{"formula": "(11-20)-oriented Tl3AsS3 surface", "sg": "R3m, rhombohedral", "xc": "r²SCAN+rVV10", "E_surf [J/m2]": 0.39}
{"formula": "YZr5N4", "sg": "C2/m", "case": "(201) surface", "xc": "DFT-r2SCAN", "E_surf [J/m2]": 2.03}
{"formula": "(10-10)-oriented GeO surface", "sg": "R3, rhombohedral", "xc": "DFT-r2SCAN", "E_surf [J/m2]": 0.42}
{"formula": "V12Al3C8", "sg": "P63/mcm", "case": "(0001) surface", "xc": "DFT-r2SCAN", "E_surf [J/m2]": 2.49}
{"formula": "(211)-oriented YTcRu surface", "sg": "Imma, orthorhombic", "xc": "DFT-r2SCAN", "E_surf [J/m2]": 2.00}
{"formula": "(021)-oriented AlNbO3 surface", "sg": "Pca2_1, orthorhombic", "xc": "DFT-r2SCAN", "remark": "may be polar", "E_surf [J/m2]": 1.68}
{"formula": "(10-11)-oriented La7Ti8O24 surface", "sg": "R32, rhombohedral", "xc": "DFT-r2SCAN", "E_surf [J/m2]": 1.16}
{"formula": "(001)-oriented Ta10Ga5GeC2 surface", "sg": "Pmma, orthorhombic", "xc": "DFT-r2SCAN", "E_surf [J/m2]": 2.40}
{"formula": "(011)-oriented Ca3Ag4I10 surface", "sg": "P-1, triclinic", "xc": "DFT-r2SCAN", "E_surf [J/m2]": 0.13}
{"formula": "(201)-oriented NdBiBr surface", "sg": "P4/nmm, tetragonal", "xc": "r²SCAN+rVV10", "remark": "perhaps lowered by a distortion", "E_surf [J/m2]": 0.44}
{"formula": "(001)-oriented Sc2Zr surface", "sg": "Cmcm, orthorhombic", "xc": "DFT-r2SCAN", "E_surf [J/m2]": 1.37}
{"formula": "Ta2Nb6O", "sg": "I4/mmm", "case": "(112) surface", "xc": "DFT-r2SCAN", "E_surf [J/m2]": 2.48}
{"formula": "(10-10)-oriented LuYCo4 surface", "sg": "P-3m1, trigonal", "xc": "DFT-r2SCAN", "E_surf [J/m2]": 1.44}
{"formula": "(110)-oriented Be3WN4 surface", "sg": "Pmn2_1, orthorhombic", "xc": "DFT-r2SCAN", "E_surf [J/m2]": 1.07}
{"formula": "FeCoPt", "sg": "I4mm", "case": "(101) surface", "xc": "DFT-r2SCAN", "E_surf [J/m2]": 2.19}
{"formula": "LuGa3", "sg": "P63/mmc", "case": "(0001) surface", "xc": "DFT-r2SCAN", "E_surf [J/m2]": 1.14}
{"formula": "(171)-oriented PtVB5P6O26 surface", "sg": "P2, monoclinic", "xc": "DFT-r2SCAN", "remark": "may be polar", "E_surf [J/m2]": 1.01}
{"formula": "(10-11)-oriented TaNb6Al surface", "sg": "R-3m, rhombohedral", "xc": "DFT-r2SCAN", "E_surf [J/m2]": 2.27}
{"formula": "(100)-oriented Mg2Ge5N8 surface", "sg": "P2_1/m, monoclinic", "xc": "DFT-r2SCAN", "E_surf [J/m2]": 1.40}
{"formula": "(10-11)-oriented ordered Hf0.5Ti0.5N surface", "sg": "P6_3/mmc, hexagonal", "xc": "DFT-r2SCAN", "E_surf [J/m2]": 2.17}
{"formula": "MnAg3", "sg": "Pm-3m", "case": "(221) surface", "xc": "DFT-r2SCAN", "E_surf [J/m2]": 1.11}
{"formula": "Zr2OsPtSb2", "sg": "I-42d", "case": "(103) surface", "xc": "DFT-r2SCAN", "E_surf [J/m2]": 1.82}
{"formula": "(10-11)-oriented CaTe surface", "sg": "P6_3/mmc, hexagonal", "xc": "DFT-r2SCAN", "remark": "may be polar", "E_surf [J/m2]": 0.61}
{"formula": "(21-31)-oriented Ca2Pd3Zn surface", "sg": "R-3m, rhombohedral", "xc": "DFT-r2SCAN", "E_surf [J/m2]": 1.12}